BiInK in P4/nmm by r²SCAN+rVV10, from the optical spectrum => Drude plasma frequency 4.04 eV
Sc4Ca2O7 in P-1, (01-1)-oriented surface by DFT (r2SCAN) => surface formation energy 0.9 J m⁻²
MgBeBN in P-3m1, (01-12) surface by DFT (r2SCAN) => work function φ 2.6 eV
OsIr2ZnGa2Ge2 in P-4n2, (001) surface by DFT (r2SCAN) => work function φ 4.5 eV
AlZn6Cu6 in Fmm2 by DFT (r2SCAN) => v_F (rms) 9.94 10⁵ m/s
Zr2MgN3 in Immm by r²SCAN+rVV10, from the optical spectrum => Drude plasma frequency 5.10 eV
Li2MgGa in R-3m, (01-12) surface by DFT (r2SCAN) => surface formation energy 0.7 J m⁻²
VLa3O6 in Cmc21, temperature: 300 by Boltzmann equation in the hybrid HSE06 (remark: without scattering by spins) => HSE06-BTE ⟨κ_l⟩ at 300 K 2.31 W m⁻¹ K⁻¹, lattice contribution to the thermal conductivity at 300 K, minimized over direction (Boltzmann equation, HSE06 hybrid functional) 1.74 W m⁻¹ K⁻¹, ratio of largest to smallest principal lattice thermal conductivity at 300 K from the phonon Boltzmann equation at the HSE06 level 1.72